Computed values

## TiCl2 adsorbed on Si-terminated C49-TiSi2(021) (axes a < c < b)
rev-vdW-DF2 results
shortest Ti-Si distance (adsorbate Ti, surface Si): 2.43 Å
nearest-neighbour distance from adsorbate Ti to surface Ti: 3.03 Å
shortest Cl-Ti distance (adsorbate Cl, surface Ti): 2.67 Å
longest Ti-Cl bond length in the adsorbate: 2.31 Å

## interstitial O at the coincidence interface of B20 CoSi(001) with Ti(0001), one solute atom per 1.15 nm², matched at 6:15 surface cells, rotated by 0°, Ti strained by 3.4% and -0.5%
r²SCAN results
remark: not checked against measurements; an idealized interface, with no sites tried inside the Ti; the partner has distorted; may not be fully relaxed; the host has moments that may be an artifact; the interface was relaxed in a higher electronic state; the conductor would break within itself first
E$_{seg}$^FS, interstitial solute from bulk CoSi to the CoSi fracture surface (negative = bound): -4.05 eV

## reaction AsOBr$_3$(g) + e⁻ → AsOBr$_2$(g) + Br⁻(g)
PBE0-D3(BJ)//ωB97X-D3(BJ) results
remark: not checked against measurements
thermodynamic energy threshold E$_{thr}$ at 0 K: -1.07 eV

## bare monoclinic HfO2(001), ordered monolayer of the sulfonic acid C12H26O3S (R-SO3H → RSO3* + H*, R = dodecyl, H* on a surface anion), 2.53 molecules per nm², 2 per cell
r²SCAN+rVV10 on rev-vdW-DF2 geometries results
remark: this kind of calculation missed its lab check; such changes were mostly too negative; includes a rearrangement of the surface
surface-dipole contribution to the work function change on coating (vacuum-level step, no band bending): -1.32 eV

## F-terminated m-ZrO$_2$($\bar{1}$11) (18.0 F nm⁻²), reaction Zr* + 4 F* + 2 SiBr4(g) → Zr vacancy + ZrF2Br2(g) + 2 SiFBr3(g) at a top Zr atom (originally bonded to already come out onto the surface, 6.4 Å from its site, and has 6 F), with surface reconstruction, 1.33 nm² surface cell
rev-vdW-DF2//r²SCAN+rVV10 results
remark: r2SCAN+rVV10 missed its lab check on which materials etch; the surface has many rebuilt forms, and lower ones may exist; the surface is metastable, as it has a lower form
overall energy of reaction per atom etched: 1.50 eV

## clean InP(110), reaction As (adatom) + P (top layer) → As (top layer) + P (adatom) (an adatom's exchange into the top layer), 1.47 nm² cell
rev-vdW-DF2//r²SCAN+rVV10 results
remark: not checked against measurements
reaction energy: 0.31 eV
E$_{rxn}$ to the product, at the best site located: 0.05 eV

## methylated amorphous SiO$_2$ as a model for SiOCH, with 2.8 Si–CH$_3$ nm⁻² and 1.4 OH nm⁻², reaction hexyne → C6H10(CH3)* (in which the surface's Si-C bond parts, with what it took from the surface in brackets; hexyne = 3-hexyne), 1.45 nm² surface unit cell
r²SCAN+rVV10 results
remark: one patch of a glass that a learned potential made; the slab may have a lower form
newly formed C-Si bond length in the product: 1.87 Å
length of the new C-C bond in the product: 1.48 Å

## CH$_3$CH(CH$_3$)O/TiN(100), N/Ti-terminated surface, 1.07 nm² surface supercell
rev-vdW-DF2 results
remark: not checked against measurements; a forced packing, past saturation
E$_f$/adsorbate (mean) at 7.5 per nm², gas references CH$_4$, H$_2$O and H$_2$: 2.05 eV

## one Pd atom on free-standing pristine monolayer 1T-HfSe2, at the transition state for passing through
r²SCAN+rVV10 results
E$_{def}$ of the sheet: 2.20 eV

## (0001)-oriented β-Si$_3$N$_4$ with 6.0 NH$_2$ and 6.0 NH surface species per nm², band of the bend of NH bonded to two Si (the higher in wavenumber of 2 such; one mode per cell) at the reacting site before the step N-H* + Hf(NEtMe)4 → N-Hf(NEtMe)3* + HNEtMe, 1.5 nm² supercell
r²SCAN+rVV10 results
remark: not checked against measurements
out-of-plane IR intensity per cell: 14 km/mol

## N on O's site in amorphous InGaZnO4 (cooled at 3 K/ps)
r²SCAN results
remark: a learned potential made the glass; not checked against measurements, and a related check on crystals missed; a single hole may be bound too weakly
standard deviation among sites of the thermodynamic charge transition level (+1/0): 0.29 eV
standard deviation among sites of the thermodynamic charge transition level (0/-1): 0.31 eV
std. dev. among sites of the +1/0 transition energy level w.r.t. the VBM: 0.28 eV
std. dev. among sites of the 0/-1 transition energy level w.r.t. the VBM: 0.33 eV

## Ni⁻ production from gas-phase NiCl by electron attachment with Cl atom loss
CCSD(T)//ωB97X-D3(BJ) results
remark: not checked against measurements
thermodynamic energy threshold E$_{thr}$ at 0 K: 2.61 eV

## hydroxylated rutile SnO2(110), with 4.7 terminal OH and 4.7 bridging OH per nm², after adsorbing 0.8 HCl per nm², removal of one surface atom as H2O(g), surface unit cell of 1.29 nm²
rev-vdW-DF2//r²SCAN+rVV10 results
remark: not checked against measurements; an upper bound; sensitive to the slab's thickness
lowest removal energy found among the sites, with any ligands supplied by the surface: 0.60 eV

## the reaction MoH2(cyclo[CCHCHCHCH])(Cp)* → MoH2(Cp)* + cyclo[CCHCHCHCH]* on Si-terminated Mo3Si(110)
rev-vdW-DF2 results
d(Mo–C) at the transition state for the bond being cleaved: 3.23 Å
magnitude of the imaginary frequency at the transition state in the rigid-slab approximation: 117 cm⁻¹
net adsorbate charge at the transition state from Bader analysis: -1.11 e
zero-point energy correction to the forward activation energy: -0.05 eV

## the reaction CCHCHCHC* → CHCHCHC* + C* on Ru(0001)
harmonic transition-state theory on optB88-vdW//rev-vdW-DF2 results
remark: the same calculation in rev-vdW-DF2 missed its lab check on barriers
log10 of the forward rate coefficient in s⁻¹ at 200 °C: -4.0
log10 of the forward rate coefficient in s⁻¹ at 300 °C: -1.0
log10 of the forward rate coefficient in s⁻¹ at 400 °C: 1.1
log10 of the backward rate constant in site⁻¹ s⁻¹ at 300 °C and unit coverages: 1.7

## *HCO → *CH + *O on Mo(110) predosed with oxygen to 10.7 atoms nm⁻², 1.12 nm² surface supercell
rev-vdW-DF2 results
remark: this method missed its lab check on clean surfaces' barriers; the layer has a lower arrangement that the search missed; the barrier may be far too high, as the path may not begin at the reactant's lowest pose
activation barrier relative to the adsorbed reactant: 1.25 eV
E$_a$ of the reverse step, with the products adsorbed apart as the reference: 2.64 eV
change in transition-state energy from the clean surface, with both energies relative to the gas: 1.40 eV

## MgCl$_2$ (10$\bar{1}$4) surface, top Mg atom (originally bonded to 5 Cl) carrying 1 OCH3 (the surface has 1 Cl fewer), surface unit cell of 1.56 nm²
r²SCAN+rVV10 results
QTAIM charge of the Mg atom: 1.74 e
total ligand charge by Bader partitioning: -0.90 e
Δz(Mg), outward positive: -0.09 Å
minimum Mg-surface bond length: 2.38 Å
number of bonds still linking the Mg atom to the surface: 4

## substitutional Ta at the Mo site 0.1 Å below the Mo/Si-terminated (110) surface of tetragonal MoSi$_2$
rev-vdW-DF2 results
remark: this method missed its lab check on pure metals
energy to replace one molybdenum atom with tantalum using the elemental solids as reservoirs: 0.32 eV
seg. energy (ref. like site at depth 4.6 Å, negative favors this site): -0.10 eV

## Ru$_2$Al$_3$ (space group I4/mmm, no. 139), N at a vacancy trap on the Ru sublattice, relative to the defect-free crystal, N adjacent to 5 Al, NH$_3$ as N source and H$_2$ as by-product, pure Ru as reservoir for the removed Ru
r²SCAN+rVV10 on rescaled r²SCAN geometries results
remark: not checked against measurements
heat of solution without zero-point correction: 2.86 eV
dissolution energy with r2SCAN zero-point correction: 2.45 eV

## SiO_ads → O_ads + Si_ads on Al$_3$Sc(111), Al/Sc-terminated
rev-vdW-DF2 results
remark: this method missed its lab check
activation barrier relative to the adsorbed reactant: 0.11 eV
E$_{TS}$ − E(gas-phase reactant): -2.49 eV

## NEt3 adsorbed on bare α-MoO3(010), molecular adsorption, coverage 0.77 nm⁻²
RPBE-D3//r²SCAN+rVV10 results
remark: the gap nearly closes, so it's sensitive to the cell and method
E$_{ads}$ (negative for stable adsorption): -0.70 eV

## GB diffusion of P in fcc Cu, Σ9 (221)[1$\bar{1}$0] symmetric tilt boundary
r²SCAN results
remark: this method missed its lab check
energy of P in the substitutional position above its ground-state configuration there: 0.00 eV
energy of the P–vacancy complex on Cu sites above the most stable P configuration there: 0.40 eV
energy of the P interstitial/interstitialcy relative to the lowest-energy P configuration there: 0.37 eV

## the gas-phase dissociation SbF2Cl → SbFCl + F
CCSD(T)//ωB97X-D3(BJ) results
remark: not checked against measurements
BDE at 0 K: 4.87 eV

## magnesium- and silicon-codoped wurtzite GaN, with 8.33% and 8.33% of cation sites occupied, respectively, zero external stress, single Ga$_{40}$Mg$_4$Si$_4$N$_{48}$ SQS cell, concerted ferroelectric switching via layered hexagonal geometry
r²SCAN+rVV10 results
volume per cation site at the transition state: 21.78 Å^3
c/a at the transition state: 1.390
calculated band gap (at the transition state): 1.98 eV

## amorphous phase of In-Ga-Zn-O with 4:2:3 cation stoichiometry, Zn atom (neighbours O at 1.88, 1.90 and 1.98 Å; H at 1.75 Å; nearest metal Ga at 2.98 Å; 1.75 Å from the defect) at an O vacancy holding one H (charge 0; as H on metal; the missing O was bonded to 2 In and 1 Zn; nearest metals In at 1.8 Å, Zn at 2.0 Å, In at 2.2 Å, In at 3.5 Å and Ga at 3.5 Å)
LAK on r²SCAN geometries results
remark: a learned potential made the glass; it may ionize in a larger cell; this form is never the stable one in HSE06
site-projected s spin magnetisation (PAW sphere): 0.006 electrons
p-orbital spin population in the atom's PAW sphere: 0.024 electrons
d-projected spin population within the atomic PAW sphere: 0.019 electrons

## amorphous phase of In-Ga-Zn-O with 1:3:6 cation stoichiometry, O atom (neighbours Ga at 1.84 Å (which has 4 O), Ga at 1.87 Å (5 O), Zn at 1.92 Å (4 O)), defect-free, melt-quenched sample 4, broadened by 1 eV, energy scale aligned to the experimental peak of ZnO
r²SCAN with a full core hole results
remark: not checked against measurements; a learned potential made the glass
absolute height of the 1st of 2 peaks in the oxygen K-edge absorption spectrum: 1.17 Mb
maximum cross-section σ$_{max}$ of O K-edge absorption peak 2 of 2: 0.36 Mb

## gas-phase dissociative electron attachment e⁻ + SiH3(iPr-amd) → SiH3 + iPr-amd⁻, iPr-amd: N,N'-diisopropylacetamidinato
r²SCAN-D4//ωB97X-D3(BJ) results
remark: not checked against measurements
thermodynamic energy threshold E$_{thr}$ at 0 K: 1.74 eV

## SiCl$_4$_ads → SiCl$_3$_ads + Cl_ads on silicon-terminated tetragonal WSi$_2$(112)
harmonic transition-state theory on RPBE//rev-vdW-DF2 results
remark: the saddle is mainly another motion than the bond's breaking; the reactant is unbound in this method, so this means little
log10 of the forward rate coefficient in s⁻¹ at 200 °C: 4.2
log10 of the forward rate coefficient in s⁻¹ at 300 °C: 5.6
log10 of the forward rate coefficient in s⁻¹ at 400 °C: 6.6

## gas-phase reaction e + Zr(SiH$_3$)Cl$_3$ → SiH$_3$⁺ + ZrCl$_3$ + 2e
B2GP-PLYP-D3(BJ)//ωB97X-D3(BJ) results
remark: not checked against measurements
thermodynamic energy threshold E$_{thr}$ at 0 K: 10.43 eV

## MgO (space group Fm-3m), B on Mg's site next to N on O's site, in its lowest form at each charge
DD-r²SCAN results
remark: not checked against measurements
lowest principal value of the defect elastic dipole, q = -2, Fermi energy at the valence-band maximum (expansion positive): 10.9 eV
P$_2$ (principal elastic dipole components ordered P$_1$ ≤ P$_2$ ≤ P$_3$, positive = expansive), q = -2, E$_F$ = E$_{VBM}$: 21.0 eV
largest elastic dipole eigenvalue at charge -2, Fermi energy at the valence-band maximum (positive if the lattice expands): 21.0 eV

## perovskite CaTiO3, (001) film at +1% biaxial strain, space group P1, pseudocubic axes a ≤ b, single domain at 0 K and fixed strain
r²SCAN+rVV10 with PBEsol's Born charges and ε∞ results
remark: this method missed its lab check; functionals disagree on how polar it is; the cell is polar, so this may be a frozen ferroelectric's response; r2SCAN+rVV10 overestimates undoped CaTiO3's permittivity
average static permittivity ⟨ε$_s$⟩: 230
out-of-plane static κ: 160
total (electronic + ionic) dielectric constant along a: 225
static permittivity ε$_b$: 304
c-axis static dielectric constant: 160

## wurtzite GaN with Be on 8.33% of the cation sites and Ti on 8.33% of the cation sites, stress-free, one quasi-random Ga40Be4Ti4N48 cell
r²SCAN+rVV10 results
effective coordination of N atoms: 3.9
average bond distance of N to its bonded neighbors: 1.928 Å